{"formula": "InGaZnO₄ (amorphous, quench rate = 270 K/ps)", "case": "O atom (of a hydroxyl; neighbours Zn at 2.01 Å (which has 5 O), In at 2.14 Å (5 O); H at 0.979 Å; 0.98 Å from the defect) at an O vacancy holding two H (charge +2; as one H on metal and a hydroxyl; the missing O was bonded to 2 In and 1 Ga; nearest metals Ga at 1.8 Å, In at 2.4 Å, Zn at 2.9 Å, In at 3.0 Å and In at 3.7 Å)", "xc": "LAK ΔSCF on r2SCAN geometries", "remark": "a learned potential made the glass; without the cell's charged background, about 0.2 eV higher per unit of positive charge", "core-level O 1s binding-energy shift (relative to its element's mean in the defect-free film) [eV]": 1.35}
{"formula": "β-Si₃N₄", "case": "(Va_N–B_Si) defect complex, charge +1, spin 1/2, on the N site with 3 Si at a mean 1.73 Å, about Cs symmetry, nucleus: N with 3 Si at 1.70 to 1.75 Å, 1.7 Å from the atom with the most spin, mean of 2 alike", "xc": "PBEsol on HSE06 geometries", "remark": "this charge is never the stable one", "isotropic ¹⁴N hyperfine coupling a [MHz]": 6.03, "axial ¹⁴N hyperfine coupling b (A∥ = a + 2b) [MHz]": 1.91, "quadrupole coupling eQVzz/h of ¹⁴N [MHz]": -2.12, "net spin on the atom (in its Voronoi cell) [electrons]": 0.037}
{"formula": "H-covered W(110) at a coverage of 3.5 H atoms/nm², starting from the clean surface", "case": "0.85 nm² cell", "xc": "r2SCAN+rVV10", "remark": "this method missed its lab check on level shifts", "work function [eV]": 4.83, "change in work function from the unmodified surface [eV]": -0.11}
{"formula": "gaseous SiMe2(OiPr)", "case": "name: isopropoxodimethylsilicon", "xc": "ωB97M-V//ωB97X-D3(BJ)", "change in the cation's energy on relaxing from the neutral's geometry [eV]": -1.26, "change in the anion's energy on relaxing from the neutral's geometry [eV]": -0.63}